Calculated properties

We ran DFT (r2SCAN) on Be2 Mo1 N4 W1 in Pmn21, no. 31 and found that its G is 190 GPa and its Young's modulus of elasticity is 470 GPa.
When Ga1 Ni4 P1 in Pmc21, no. 26 is calculated with DFT (r2SCAN), the K_0 is 184 GPa.